DFT results

With r²SCAN, we obtain for ZrTiCo in Imma a PDOS(EF) of zirconium 4d orbitals per eV per atom of Zr of 0.69, a PDOS(EF) of titanium 3d orbitals per eV per atom of Ti of 0.75 and a PDOS(EF) of cobalt 3d orbitals per eV per atom of Co of 0.37.

With r²SCAN+U, we obtain for NiNbO₄ in C2/m a PDOS(EF) of nickel 3d orbitals per eV per atom of Ni of 0.39, a PDOS(EF) of niobium 4d orbitals per eV per atom of Nb of 0.045 and a PDOS(EF) of oxygen 2p orbitals per eV per atom of O of 0.20.

With r²SCAN, we obtain for YNi₄Sn₁₂ in Im3̄ a PDOS(EF) of yttrium 4d orbitals per eV per atom of Y of 0.36, a PDOS(EF) of nickel 3d orbitals per eV per atom of Ni of 0.19, a PDOS(EF) of tin 5s orbitals per eV per atom of Sn of 0.054 and a PDOS(EF) of tin 5p orbitals per eV per atom of Sn of 0.33.

Calculations on TiTa5 in P21/m with r²SCAN yield a PDOS(EF) of titanium 3d orbitals per eV per atom of Ti of 1.66 and a PDOS(EF) of tantalum 5d orbitals per eV per atom of Ta of 1.08.